{"formula": "Sc3AlB", "sg": "Pm-3m, cubic", "xc": "r²SCAN", "incompressibility [GPa]": 83}
{"formula": "MnPt6Sb", "sg": "P4/mmm, tetragonal", "xc": "r²SCAN", "incompressibility [GPa]": 218}
{"formula": "TaON (tantalum oxynitride)", "sg": "C2/m, monoclinic", "xc": "r²SCAN", "incompressibility [GPa]": 240}
{"formula": "Ba7La16Cu4MgPt4O40", "sg": "P1, triclinic", "xc": "r²SCAN+U", "incompressibility [GPa]": 113}
{"formula": "V3Ga2C", "sg": "P4_132, cubic", "xc": "r²SCAN", "incompressibility [GPa]": 206}
{"formula": "ReB26N27", "sg": "Cm, monoclinic", "xc": "r²SCAN+rVV10", "incompressibility [GPa]": 141}
{"formula": "Mn2Fe3Ga3", "sg": "Cm, monoclinic", "xc": "r²SCAN", "incompressibility [GPa]": 119}
{"formula": "Lu2Au2Sn", "sg": "P4/mbm, tetragonal", "xc": "r²SCAN", "incompressibility [GPa]": 99}
{"formula": "La2Cu5Ga3", "sg": "Pm", "xc": "r²SCAN", "incompressibility [GPa]": 91}
{"formula": "Sr3Cu11", "sg": "Immm, orthorhombic", "xc": "r²SCAN+rVV10", "incompressibility [GPa]": 66}
{"formula": "TmHfN2", "sg": "P4/mmm, tetragonal", "xc": "r²SCAN", "incompressibility [GPa]": 235}
{"formula": "Li2GeTe3", "sg": "Cmc2_1, orthorhombic", "xc": "r²SCAN+rVV10", "incompressibility [GPa]": 25}